Computed values

[DFT (PBEsol)] wurtzite ZnS with Mg on 41.7% of the cation sites, stress-free, one quasi-random Zn28Mg20S48 cell (remark: not checked against measurements): longitudinal sound velocity v33^D = 6.00 km/s